First-principles data

At the r2SCAN meta-GGA level, VNiGa [F-43m] shows a crystal density of 7.10 g cm⁻³, an energy above the convex hull of competing phases of 93 meV per atom and a cohesion energy of 4.31 eV/atom. At the r2SCAN meta-GGA level, the zirconium orthogermanate(105) surface [I41/a, no. 88] shows a surface energy per unit area of 1.44 J/m^2. According to r2SCAN+rVV10, epsilon-indium sulphide has a net spin moment of 0.00 μ_B/atom. According to r2SCAN meta-GGA, NbMoZn4Ga2 [P4/mmm, no. 123] has a crystal density of 8.36 g cm⁻³, a cohesion energy of 3.13 eV/atom and a DOS at EF of 0.359 per eV per atom. According to r2SCAN meta-GGA, Lu4Sc4OsIr7 [P-43m, no. 215] has a room-temperature resistivity of 3.2 μΩ-cm. At the r2SCAN+rVV10 level, Na3Cu3SeS2 [Pmmn, no. 59] shows a net spin moment of 0.00 μ_B/atom. According to r2SCAN+U, BeTi2O3 [P-62m, no. 189] (remark: the magnetic order is undecided) has a net spin moment of 0.00 μ_B/atom. According to r2SCAN+rVV10, NaLiPbSnBi6 [R3m, no. 160] has a net spin moment of 0.00 μ_B/atom.